| formula | symmetry | system | theory | near-Fermi-level density of states (DOS, window half-width ≈ 0.2 eV) [states/eV per atom] | mean magnitude of the group velocity on the Fermi surface [10⁵ m/s] |
|---|---|---|---|---|---|
| CuAuO₂ | R3̄m, #166 | lattice fixed to that of LaCuO₂ | LAK | 0.688 | 2.798 |